BaNaMg2In2 [No. 164] by vdW-DF-cx -> average volume per atom 30.1 Å3/atom
Mg3CdTe4 [No. 215] by HSE -> average volume per atom 34.1 Å3/atom
Sn2Ge4SiC [Fmm2], +2.4% uniaxial strain along [001], other dimensions held by HSE (remark: without LO-TO splitting) -> highest optical phonon frequency at Γ 556 cm⁻¹
Pb7Si3 [R3m] by HSE -> theoretical band-gap energy 0.00 eV
AgInSe [No. 63] by GGA-PBEsol -> density of states N(E) averaged over approximately EF ± 0.2 eV 0.306 states/eV per atom
RbLiBr2 [Immm], +1.5% uniaxial strain along [100] by r²SCAN -> cell length a 4.368 Å, b lattice parameter 7.512 Å, length of lattice vector c 15.48 Å, crystal density 3.297 g cm⁻³, ⟨dNN⟩ 2.762 Å, shortest Br–X distance (X in the first shell) 2.502 Å
ZrAgZn2 [F-43m] by r²SCAN -> ΔHf -0.15 eV per atom
aluminum arsenate [No. 65] by DFT-LDA -> K0 226 GPa; vs experimental value: AlAsO4 (trigonal, P3121): bulk modulus 36 GPa
ZrTiZn4 [No. 216] by BLYP -> net magnetization 0.32 μB per atom
InAl3N4 [No. 156], under uniaxial strain of +1% in the [0001] direction by PBEsol+D3(BJ) -> theoretical minimum direct energy gap 1.288 eV
HfTaIn4 [No. 123], (001) in-plane biaxial strain of +2% by r²SCAN (remark: without LO-TO splitting) -> highest optical phonon frequency at Γ 168 cm⁻¹
Ga2TeS [No. 186], pressurized to 3 GPa by HSE06+D3 -> frequency of the lowest Γ-point optical mode (negative values denote imaginary frequencies) 22.32 cm⁻¹
Cs4IF3 [No. 221] by GGA-PBEsol -> speed of sound (shear waves, polycrystal) 1.352 km s⁻¹, θD from elastic constants 133.4 K
Ba4Po3Te [No. 221] by HSE -> ΔHf -1.88 eV per atom
Ta4As3P5 [P1] by DFT-LDA -> ΔHf -0.69 eV per atom
IrRhIn2 [No. 123] by TM -> average volume per atom 16.5 Å3/atom